crystal  space group  method  result
YHSe  P6̄m2  r2SCAN meta-GGA  principal EFG component V_zz at the Se site 4.75 ×10²¹ V/m²; electric field gradient asymmetry η at the selenium nucleus 0.00
Cd₅TeS₄  I4̄m2  r2SCAN+rVV10 shifted to the HSE06 gap  calculated absorption onset relative to the band gap 0.12 eV; direct-transition absorption onset at α = 10 × 10⁴ cm⁻¹ 3.16 eV; α at 589 nm (direct transitions only) 3.7 per μm; η_max of an ideal 0.5 μm thick solar cell (direct transitions only) 27.5 %
CaY₃Ti₄O₁₂  P1  r2SCAN+U shifted to the HSE06 gap  refractive index n (λ → ∞) 2.29; electronic part of the relative permittivity (ε_el) 5.23; n at 589 nm 1.76; zero-frequency electronic birefringence Δn(0) 0.101; birefringence Δn at 589 nm 1.064; direct-transition absorption onset at α = 1 × 10⁴ cm⁻¹ 1.78 eV
ZnMo₂O₄  P1̄  r2SCAN+U  enthalpy of formation -1.8 eV atom⁻¹